(201) orthorhombic BaSn2O5 surface (#55) by r2SCAN meta-GGA => ionisation energy 5.87 eV
AgCu2SbS4 (Pmn21), (110) surface by r2SCAN meta-GGA => ionisation energy 5.13 eV
(100) orthorhombic Sr3Ga2O6 surface (#36) by r2SCAN meta-GGA => ionisation energy 5.14 eV
(0001) trigonal InSiS3 surface (#162) by r2SCAN meta-GGA => ionisation energy 6.56 eV